Simulation summary

We ran PET-OMat-S (machine-learned potential) on a neutral Va(Hf) center (6-fold site) in Hf4SiN3 (No. 194) (relative to the pure elements, supercell of 48 atoms) and found that its defect formation enthalpy ΔHf is 2.31 eV.
We ran r2SCAN on a neutral Ir(Si) center (next to 8 Ru) in Ru7IrSi8 (No. 69) (relative to the pure elements, supercell of 32 atoms) and found that its defect formation enthalpy ΔHf is 2.69 eV.
We ran PET-MAD-S 1.6 (machine-learned potential) on a neutral Al-on-Cu antisite in theta-Al2Cu (I4/mcm) (24-atom cell, Al-rich) and found that its defect formation enthalpy ΔHf is 0.40 eV.
When a neutral Ti(Al) center in Ti3Co2Al3 (No. 189) (relative to the pure elements, supercell of 24 atoms) is calculated with PBEsol, the defect formation enthalpy ΔHf is 1.43 eV.